TlGa2UBr8 (space group P2/m) by r2SCAN+rVV10 → b-axis hole mass mh,b 1.1 m_0, hole eff. mass (14° from a) 1.3 m_0, effective mass of holes at 14° to the ab-plane normal 1.4 m_0
RbGd(NH2)4 (space group C2/c) by r2SCAN → m* of holes at 18° from the c-axis 5.2 m_0, hole effective mass mh* at 18° from the (100) normal 8.4 m_0, b-axis hole mass mh,b 9.6 m_0
Cs2TcBr4Cl2 (space group C2/m) by r2SCAN+rVV10 → c-axis hole effective mass 4.2 m_0, effective hole mass parallel to a 4.8 m_0, b-axis hole mass mh,b 7.9 m_0
Ra2YV3O8 (space group Cmmm) by r2SCAN+U → effective hole mass parallel to a 1.9 m_0, b-axis hole mass mh,b 3.1 m_0, c-axis hole effective mass 9.4 m_0
Nd10S19 (space group P42/n) by r2SCAN → basal-plane hole effective mass 1.3 m_0
KIn4I5 (space group I4/m) by r2SCAN+rVV10 → basal-plane hole effective mass 0.74 m_0, c-axis hole effective mass 0.27 m_0
ZnInF5 (space group C2/c) by r2SCAN → hole effective mass mh* at 6° from the (100) normal 1.2 m_0, b-axis hole mass mh,b 5.1 m_0, m* of holes at 6° from the c-axis 17 m_0
GdGeSbO6 (space group P312) by r2SCAN → basal-plane hole effective mass 6.7 m_0, c-axis hole effective mass 2.5 m_0
LaBi3Te6 (space group P21/m) by r2SCAN+rVV10 → c-axis hole effective mass 0.48 m_0, b-axis hole mass mh,b 0.96 m_0, hole effective mass perpendicular to the bc plane 4.9 m_0
C17H13NO (space group P-1) by r2SCAN+rVV10 → hole eff. mass (5° from a) 3.7 m_0, effective mass of holes at an angle of 20° to [011] 14 m_0
alpha-VO(TeO3) (space group P21/c) by r2SCAN+U → effective hole mass parallel to a 1.6 m_0, b-axis hole mass mh,b 3.0 m_0, hole effective mass perpendicular to the ab plane 6.2 m_0
BaCuPS4 (space group I-4) by r2SCAN+rVV10 → basal-plane hole effective mass 6.3 m_0, c-axis hole effective mass 4.3 m_0
CsLiCeSe3 (space group P21/m) by r2SCAN+rVV10 → m* of holes at 7° from the c-axis 3.5 m_0, b-axis hole mass mh,b 3.8 m_0, hole effective mass mh* at 7° from the (100) normal 25 m_0
CoPaNpS4 (space group P-1) by r2SCAN → hole effective mass mh* at 15° from the (100) normal 0.66 m_0, m* of holes at 8° from the c-axis 1.4 m_0, effective hole mass at 5 degrees from the direction perpendicular to the a–c plane 3.6 m_0
Ag2CoBr4 (space group I-42m) by r2SCAN+U+rVV10 → basal-plane hole effective mass 3.0 m_0, c-axis hole effective mass 2.3 m_0
Ge3F8 (space group P21/c) by r2SCAN+rVV10 → b-axis hole mass mh,b 2.3 m_0, effective mass of holes at 7° to the ab-plane normal 2.5 m_0, hole eff. mass (7° from a) 8.6 m_0
Tl2BaZnF6 (space group R-3) by r2SCAN → basal-plane hole effective mass 7.3 m_0, c-axis hole effective mass 2.3 m_0
Na4CaSi2Te6 (space group C2) by r2SCAN+rVV10 → b-axis hole mass mh,b 1.2 m_0, hole effective mass mh* at 9° from the (100) normal 2.1 m_0, m* of holes at 9° from the c-axis 4.6 m_0
SrSe4Br6 (space group P-1) by r2SCAN+rVV10 → hole mass mh at 21° off the b-axis 1.5 m_0, hole effective mass mh* at 22° from the (100) normal 2.3 m_0, effective mass of holes at an angle of 19° to [1−11] 3.8 m_0
C8H10O4 (space group P21/c) by r2SCAN+rVV10 → hole eff. mass (4° from a) 2.7 m_0, b-axis hole mass mh,b 14 m_0, effective mass of holes at 4° to the ab-plane normal 25 m_0
Cs2CdZnP2 (space group Ibam) by r2SCAN+rVV10 → effective hole mass parallel to a 0.44 m_0, c-axis hole effective mass 0.48 m_0, b-axis hole mass mh,b 18 m_0
C11H18O4 (space group P21) by r2SCAN+rVV10 → b-axis hole mass mh,b 8.0 m_0, hole eff. mass (13° from a) 12 m_0, effective mass of holes at 13° to the ab-plane normal 38 m_0
Sr2Hg(BO3)2 (space group C2/m) by r2SCAN → b-axis hole mass mh,b 0.57 m_0, m* of holes at 11° from the c-axis 2.6 m_0, hole effective mass mh* at 11° from the (100) normal 20 m_0
CsKZrSe3 (space group C2/c) by r2SCAN+rVV10 → effective mass of holes at an angle of 14° to [10−1] 0.65 m_0, effective mass of holes at an angle of 10° to [101] 1.3 m_0
Cs4RbBr5 (space group Immm) by r2SCAN+rVV10 → b-axis hole mass mh,b 3.2 m_0, effective hole mass parallel to a 6.8 m_0, c-axis hole effective mass 7.2 m_0
UWO5 (space group P2221) by r2SCAN+U → c-axis hole effective mass 1.4 m_0, b-axis hole mass mh,b 3.0 m_0
Fe3O4 (triiron tetraoxide) (space group Imma) by r2SCAN+U → c-axis hole effective mass 1.5 m_0, b-axis hole mass mh,b 4.3 m_0, effective hole mass parallel to a 7.6 m_0
Ba3NiSb2O9 (space group P63/mmc) by r2SCAN+U → basal-plane hole effective mass 1.5 m_0, c-axis hole effective mass 16 m_0
NaSr2BiS4 (space group Imma) by r2SCAN+rVV10 → effective hole mass parallel to a 0.63 m_0, b-axis hole mass mh,b 2.9 m_0, c-axis hole effective mass 3.3 m_0
C15H11FN2O3S (space group P-1) by r2SCAN+rVV10 → hole mass mh at 2° off the b-axis 9.8 m_0
Rb2Bi2USe6 (space group C2/m) by r2SCAN+rVV10 → effective hole mass parallel to a 7.2 m_0, hole effective mass perpendicular to the ab plane 40 m_0
Li2CN2 (dilithium cyanamide) (space group I4/mmm) by r2SCAN → basal-plane hole effective mass 2.9 m_0, c-axis hole effective mass 0.62 m_0